DFT results

hexagonal Sc2ZrO (P63/mmc, No. 194), (10-10) slab, 10.9 Å film by vdW-DF3-opt1 → vacuum work function 3.2 eV
orthorhombic Cu2O (Cmcm, No. 63), (100) slab, 7.4 Å film by rVV10 (remark: doubtful: it includes the strain energy of another functional's geometry) → E_surf 0.6 J/m²